compound; case; functional; remark; isotropic ¹⁷O hyperfine coupling a [MHz]; axial ¹⁷O hyperfine coupling b (A∥ = a + 2b) [MHz]
ferroelectric orthorhombic hafnium dioxide; F_O–Si_Hf pair, charge 0, spin 1/2, on the O site with 3 Hf at a mean 2.10 Å, about C1 symmetry, nucleus: O with 3 Hf at 2.09 to 2.16 Å, 2.51 Å from the atom with the most spin; r²SCAN on HSE06 geometries; "this charge is never the stable one; the electron may be partly the host's own; in a test radical the isotropic part was over 25% off the all-electron value"; -38.8; -4.98